First-principles data

Formula, Symmetry, System, Functional, Result
Co2Hf, "Fd-3m, No. 227", "neutral H at an interstitial site, 24-atom supercell", r²SCAN, density of states within about 0.4 eV of the Fermi level 0.722 states/eV per atom; spin polarisation near the Fermi level -27.12 %; largest spin moment on one atom 1.320 μB
Zn5Ga, P-6m2, -, TPSS, density of states within about 0.4 eV of the Fermi level 0.266 states/eV per atom